## pseudobrookite magnesium dititanate
DFT (r2SCAN) results
Fröhlich effective mass for holes: 1.8 m0
Fröhlich effective mass for electrons: 2.6 m0

## In7AlP8 [F-43m]
DFT (r2SCAN) results
Fröhlich effective mass for holes: 0.55 m0
Fröhlich effective mass for electrons: 0.11 m0